[derived from a search for surface states (r2SCAN)] SrGe4O9 (P321) (remark: a learned potential puts a cut that couldn't be used 0.25 J/m² lower): semi-local surface gap normalised to the bulk value, E_g,surf/E_g,bulk = 71 %
[PBEsol] K3Sc7Zr3Se15 (Cm, no. 8): V/N = 24.8 Å3/atom
[r2SCAN] LaNi4Ir (Cmmm, no. 65): V/N = 14.7 Å3/atom
[r2SCAN] Fe2P-type Pt2Ge, nonmagnetic calculation: E_form = -0.36 eV atom⁻¹
[r2SCAN] Ni4Si3B (Pm): V/N = 11.0 Å3/atom
[PBEsol] Pr3Si2 (R-3, no. 148), (10-11) face: electron work function = 3.29 eV
[r2SCAN] Be27TeS26 (F-43m, no. 216): E_form = -1.18 eV atom⁻¹
[HSE06] CsNaMg8Sb2Te6 (P-3m1, no. 164): calculated min. direct gap = 1.74 eV, calculated fundamental gap including spin–orbit effects = 1.53 eV
[HSE06, as a correction to r2SCAN] RbMo3O9 (C2, no. 5), (001) face (remark: from the mean of two faces 0.6 eV apart; the crystal distorts in a learned potential): HSE06 E_vac − E_VBM at the most stable surface = 6.97 eV, EA (HSE06) = 4.47 eV
[r2SCAN] Be4Sb2Te3 (P-4m2), (113) surface: γ_surf = 0.54 J/m^2
[r2SCAN] SmNi3Ge3 (I4/mmm, no. 139) (remark: 4f levels left out): calculated band gap E_g = 0.00 eV
[PBE0] zircon (ZrSiO4): calculated min. direct gap = 7.56 eV, mass per unit volume = 4.66 g cm⁻³ [measured: density = 4.7 g/cm³ (α)]
[r2SCAN+rVV10] ThSc3Zr6Pt7Au3Pb7Sn3 (R3m, no. 160): V/N = 22.7 Å3/atom
[HSE06] Cs2Zn5Te6 (P-4m2, no. 115): calculated min. direct gap = 1.72 eV
[HSE06] Mg6GeO8 (Cmcm, no. 63): calculated min. direct gap = 5.99 eV, mass per unit volume = 3.94 g cm⁻³, energy relative to competing phases = 31 meV per atom
[RPBE against the same mixture relaxed again] La5Si4 (P6/mmm, no. 191), compare: mixture: ΔE_RPBE vs. competing-phase mixture = 11 meV per atom
[r2SCAN] Ni4O3 (P4/mmm): E_form = -0.94 eV atom⁻¹
[r2SCAN+rVV10] Mg2VN3 (Cmc2_1, no. 36), (100) face: γ_surf = 1.53 J/m^2
[HSE06] NaSr3SiS3 (P-1, no. 2): calculated band gap E_g = 2.05 eV
[r2SCAN] tetragonal strontium molybdate: E_form = -2.77 eV atom⁻¹ [measured: formation enthalpy = -369.8 kcal/mol, or -2.673 eV/atom (298 K)]
[r2SCAN] RuZn2H6 (R-3): G = 18 GPa, Young's modulus = 45 GPa
[the study of doping limits (r2SCAN+rVV10, against HSE06's band edges)] antifluorite potassium sulfide: p-type pinning level E_pin − E_VBM = 0.62 eV, n-type doping limit (E_CBM − E_F) = -0.58 eV
[r2SCAN+rVV10] B7O2N5F2 (P2_1/m, no. 11): E_form = -1.90 eV atom⁻¹
[r2SCAN] NaNb2O5 (Cmcm, no. 63): total magnetic moment per atom = 0.00 μB/atom